DFT results

Crystal & Case & Functional & Remark & Harmonic frequency [cm^-1] & Harmonic frequency of the deuterated isotopologue (D replacing H) [cm^-1] \\
\hline
α-cristobalite SiO2(101) with 4.9 single silanols per nm² & band of the rock of CH3 bonded to Si (the 2nd highest in wavenumber of 3 such; one mode per cell) at the reacting site after the step O-H* + SiMe3(OEt) → O-SiMe2(OEt)* + CH4, 1.6 nm² cell & r2SCAN+rVV10 & such values missed their lab check in r2SCAN+rVV10; the product may have lower forms & 732 & 568 \\